{"formula": "BaMg2Cu", "sg": "Cmcm", "case": "(021) surface", "xc": "r²SCAN", "work function Φ [eV]": 2.60}
{"formula": "(10-12)-oriented Zn2Ta surface", "sg": "No. 194", "xc": "r²SCAN", "work function Φ [eV]": 4.20}
{"formula": "(10-12)-oriented Cr5Ba5O14 surface", "sg": "No. 164", "xc": "r²SCAN", "work function Φ [eV]": 3.13}
{"formula": "(10-14)-oriented Ga2Cu3Sc surface", "sg": "No. 194", "xc": "r²SCAN", "work function Φ [eV]": 4.07}
{"formula": "(20-21)-oriented D019 InTi3 surface", "xc": "r²SCAN+rVV10", "work function Φ [eV]": 4.29}
{"formula": "(010)-oriented hafnium monosilicide surface", "sg": "No. 63", "xc": "r²SCAN", "work function Φ [eV]": 4.51}
{"formula": "(100)-oriented Zr8O3N2 surface", "sg": "No. 12", "xc": "r²SCAN", "work function Φ [eV]": 4.04}
{"formula": "NiIr3", "sg": "I4/mmm", "case": "(111) surface", "xc": "r²SCAN", "work function Φ [eV]": 5.05}
{"formula": "(105)-oriented Sc3LiO4 surface", "sg": "No. 139", "xc": "r²SCAN", "work function Φ [eV]": 2.59}
{"formula": "(106)-oriented Mo5Ta6Ti surface", "sg": "No. 123", "xc": "r²SCAN+rVV10", "work function Φ [eV]": 4.81}
{"formula": "(210)-oriented D03 WTa3 surface", "sg": "No. 225", "xc": "r²SCAN", "work function Φ [eV]": 4.11}
{"formula": "(101)-oriented orthorhombic CoMnSi surface", "xc": "r²SCAN", "work function Φ [eV]": 4.38}
{"formula": "(130)-oriented Sc4TeS2 surface", "sg": "No. 63", "xc": "r²SCAN+rVV10", "work function Φ [eV]": 3.11}
{"formula": "(010)-oriented Sc2LiO3 surface", "sg": "No. 65", "xc": "r²SCAN", "work function Φ [eV]": 1.27}
{"formula": "(201)-oriented Mo5Ta7 surface", "sg": "No. 65", "xc": "r²SCAN", "work function Φ [eV]": 4.71}
{"formula": "(210)-oriented A15 AuZr3 surface", "xc": "r²SCAN+rVV10", "work function Φ [eV]": 3.80}